With GGA-PBEsol, we obtain for wolfram (W) [Pm3̄n] a lattice parameter a of 5.036 angstrom, a density ρ of 19.12 g/cm³, a mean nearest-neighbour (NN) spacing of 2.592 angstrom and a shortest nearest-neighbor distance of 2.518 angstrom. When it is measured, a = 5.04 Å (β, cubic) and the density is 19 g/cm³ (β (A15)). With GGA-PBEsol, we obtain for Mg₄SiGe [R3̄m] an average volume per atom of 21.3 Å³/atom. With GGA-PBEsol, we obtain for ZrHfSnBaO₆ [Fmm2] a formation energy from the elements of -3.00 eV per atom. Calculations on GaInNSb [P3m1] with GGA-PBEsol (remark: doubtful) yield an avg. Fermi velocity vF of 4.416 10⁵ m/s. With HSE06@PBE, we obtain for a freestanding sheet of epsilon-molybdic anhydride (1-layer) a computed VBM–CBM gap of 3.24 eV. In the lab, bulk MoO3 (α, Pnma) shows a band gap of 3.1 eV. With DFT-LDA, we obtain for LiCo6P4 [P-6m2] a mean density of states in a window of roughly ±0.4 eV centred on EF of 0.580 states/eV per atom. Calculations on a hafnium substitutional on tantalum in TaK₃O₈ [I4̄2m] (1 out of 4) with GGA-PBEsol yield a computed widest band gap in the vicinity of the Fermi level of 3.153 eV and a computed energy separation between the highest filled and lowest empty states of 0.000 eV. With DFT-LDA, we obtain for AuAgCs₂I₃Cl₃ [Fmm2] a conduction-band effective mass of 0.54 mₑ. Calculations on a sheet of CuBr2 [C2/m] (3 layers) with PBE+D3(BJ) yield a mean nearest-neighbour (NN) spacing of 2.415 angstrom, a distance between the outermost atomic planes of 14.77 angstrom and an average interlayer spacing of 5.902 angstrom. With r2SCAN meta-GGA, we obtain for AlInN₂ [Cm] a lattice parameter a of 12.12 angstrom, a lattice parameter b of 3.306 angstrom, a cell parameter along the c axis of 5.783 angstrom, a density ρ of 5.496 g/cm³, a mean nearest-neighbour (NN) spacing of 1.958 angstrom and a conventional unit cell angle β of 117.7 degrees. With DFT-LDA, we obtain for a (001) slab of vanadium(IV) oxide(R) (4.2 Å thick) a mean density of states in a window of roughly ±0.2 eV centred on EF of 0.396 states/eV per atom, an electron spin polarization in an energy window around EF of 81.38 % and a largest atomic spin magnetic moment of 0.653 μ_B. Calculations on Sc substituting for Hf in HfSnS4 [P3m1] (1 in 4) with PET-MAD-S 1.6+D3(BJ) (machine-learned potential) yield a ΔE_sub of 0.55 eV.